DFT results

| crystal | case | method | remark | quadrupole coupling C_Q of ¹⁷O [MHz] | field-gradient asymmetry η |
|---|---|---|---|---|---|
| amorphous InGaZnO4 (cooled at 270 K/ps) | O atom (bonded to 3 Ga; 2.98 Å from the defect) at an O vacancy holding one H (charge -1; as H on metal; the missing O was bonded to 1 In, 1 Ga and 2 Zn; nearest metals Ga at 1.9 Å, In at 2.2 Å, Zn at 2.2 Å, Zn at 2.7 Å and Zn at 3.6 Å) | r2SCAN meta-GGA | such values missed their lab check; a learned potential made the glass; it may ionize in a larger cell; metals trap two of the electrons, and in HSE06 such forms are almost never as stable as charge +1 | 4.98 | 0.36 |